Calculated properties

hafnon (HfSiO$_{4}$), Si$_\text{Hf}$, charge -1, spin 1/2, about C1 symmetry, nucleus: O with 2 Si at 1.67 to 1.78 Å and 1 Hf at 2.22 Å, 1.78 Å from the atom with the most spin by HSE -> atomic p spin population ρ$_{p}$ (PAW sphere) 0.025 electrons
Si$_{3}$N$_{4}$/GaN stack with interfaces on the polar GaN faces, mean line of the regular N atoms inside the amorphous Si3N4 in a stack by HSE06 ΔSCF (remark: one small model of the interface; includes this model's interface dipole) -> E$_{B}$(N 1s) vs. GaN VBM, calibrated on one measured line 395.39 eV
bixbyite Sc$_{2}$O$_{3}$, N$_\text{O}$-V$_\text{O}$ associate, charge -1, atom: N with 4 Sc at 2.05 to 2.10 Å, part of the defect by HSE06 ΔSCF on r2SCAN geometries (remark: such values missed their lab check) -> N 1s core-level shift with respect to N_O in the -1 charge state 0.00 eV
vacuum-separated ZrO$_{2}$ (101) slab containing 5 cation planes and constructed from the nonpolar orthorhombic structure (space group Pbcn), indexing cell: 5.0 × 5.6 × 5.2 Å, adsorbates: none by one-shot HSE06 on r2SCAN+rVV10 orbitals and geometries (remark: not checked against measurements; the Pbcn crystal isn't quite a minimum; the film left that phase as it relaxed, and what it became depends on the search) -> surface excess energy per unit area relative to the parent crystal, averaged over both sides 1.502 J/m2, energy measured from that of the bulk P21/c monoclinic structure 868.7 meV per cation
gas-phase dissociation CF3COMe → CF3CO + CH3, parent molecule: 1,1,1-trifluoroacetone by CCSD(T)//ωB97X-D3(BJ) (remark: not checked against measurements) -> dissociation energy at 0 K 3.79 eV
five-coordinate site of ScF$_{3}$(100), reaction Sc(PMe3)* + PMe3(g) → Sc(PMe3)2* at a top Sc atom (originally bonded to 5 F), 1.62 nm² surface cell by RPBE//r2SCAN+rVV10 (remark: not checked against measurements; a state may be metastable; includes a rearrangement of the surface) -> ΔE$_{rxn}$ for the ligand-uptake step 2.41 eV
amorphous In-Zn oxide (In:Zn = 1:3), O atom (bonded to 1 In and 3 Zn; 3.92 Å from the defect) at interstitial H (charge -1; as H on metal; nearest metals Zn at 1.7 Å, Zn at 1.7 Å, In at 2.6 Å, Zn at 2.8 Å and Zn at 3.0 Å) by HSE06 on r2SCAN geometries (remark: such values missed their lab check; a learned potential made the glass; usually not the lowest form at this charge; includes a lasting rearrangement of the glass) -> ¹⁷O QCC (C_Q) 3.13 MHz
gaseous Cr(PF3), name: (trifluorophosphine)chromium by PBE0-D3(BJ)//ωB97X-D3(BJ) (remark: not checked against measurements) -> first vertical ionization energy 6.31 eV, IE_ad 6.15 eV, EA_v 0.24 eV, adiabatic electron affinity EA_ad 0.64 eV, VDE (anion) 0.75 eV
InP (F-43m, #216), sheared along [11-2] on (111), cell otherwise free to relax by RPBE -> Cauchy shear stress at 1.4% shear strain 0.33 GPa, Cauchy shear stress at 3.5% shear strain 0.81 GPa, Cauchy shear stress at 7% shear strain 1.53 GPa, Cauchy shear stress at 10.5% shear strain 2.16 GPa, Cauchy shear stress at 14% shear strain 2.69 GPa, Cauchy shear stress at 17.5% shear strain 3.13 GPa
Ca-doped tetragonal (P42/nmc) HfO$_{2}$ with Ca on 3.12% of cation sites and compensating vacancies on 1.56% of O sites, epitaxially strained to the (001) plane of the polar phase at -2% biaxial strain, in its own lowest-energy orientation, single Hf$_{31}$CaO$_{63}$ SQS by GGA-PBEsol (remark: the same calculation in r2SCAN+rVV10 missed its lab check) -> ΔE relative to the polar Pca2_1 film 51.0 meV per formula unit
Σ3 asymmetric tilt grain boundary in face-centred cubic aluminum that joins an (44-5) plane to an (-2-27) plane about the [1-10] tilt axis by PBEsol + Landauer transport (remark: the same calculation in r2SCAN missed its lab check) -> RA product 0.231 fΩ m², electron reflection coefficient R (mean), (44-5) side incidence 24.4 %, electron reflection coefficient R (mean), (-2-27) side incidence 27.0 %, Landauer conductance per unit cross-sectional area 1.112 ×10¹⁵ S/m²
reaction of F⁻(aq) with the low-k SiOCH model cluster SiF$_{3}$-CH$_{3}$ that breaks the Si–C bond, 1 further explicit water, etchant at 1 mol/L, associative path by r2SCAN-D4/SMD//B3LYP-D4 (remark: this method missed its lab check; with so few waters the separated reactants lie too high, so the etchant seems too reactive) -> G(reactant complex) − G(separated reactants) at 25 °C 28.2 kJ mol⁻¹, relative free energy ΔG of the adduct IM1 at 25 °C (separated reactants taken as zero) -46.5 kJ mol⁻¹, ΔG(separated reactants → adduct Int2) at 25 °C -10.6 kJ mol⁻¹, Gibbs energy of the third transition state relative to the separated reactants (Si-C breaks and H transfer, 25 °C) 68.8 kJ/mol, Gibbs free energy of the product complex relative to the separated reactants at 25 °C -147.9 kJ mol⁻¹
La2Ni2In (Pbam), axes c < a < b by r²SCAN -> a-axis lattice constant 7.611 Å, lattice constant b 15.413 Å, cell length c 3.902 Å
O vacancy in amorphous Ga–Zn–O with a cation ratio Ga:Zn of 5:1, mean over 18 sites with 3 Ga around the O site, Fermi level at the conduction band minimum, against ½O2 by HSE (remark: a learned potential made the glass; not checked against measurements) -> formation energy of the defect in the +2 charge state 4.80 eV
Si, B$_\text{Si}$-Ga$_\text{Si}$ associate, charge -1, spin 1/2, about C3v symmetry, nucleus: Si with 4 Si at 2.36 to 2.37 Å, 6.08 Å from the atom with the most spin, mean of 3 alike by r2SCAN on HSE06 geometries (remark: probably depends on the cell's size; the isotropic part lacks core polarization) -> isotropic HFCC of ²⁹Si -7.06 MHz, anisotropic HF interaction constant b for ²⁹Si (defined by A∥ = a + 2b) -3.16 MHz
bare Cu(111), reaction HfCl4 → HfCl3* + Cl* at a full inhibitor layer of butylamine (bound by BuNH2 → C4H10N* + ½ H2; 6.1 per nm²), 1.48 nm² cell by r2SCAN+rVV10 (remark: not checked against measurements; a product has no bond to the surface, and might desorb; includes a rearrangement of the surface; the inhibitors move aside, over an unknown barrier) -> ΔE$_{rxn}$ (separated reactants → adsorbed products) -1.05 eV